When AgCuZnF6 [P-31c] is calculated with r²SCAN and HSE06, the frequency ω of the strongest infrared-active mode is 360 1/cm, the integrated IR intensity (strongest peak) is 1156 km/mol, the total IR intensity is 2486 km/mol and the highest infrared-active longitudinal optical mode frequency is 486 1/cm.